In$_{8}$P$_{5}$As$_{2}$Sb (Amm2) by PET-OMat-S (machine-learned potential) -> energy of formation -0.2 eV/atom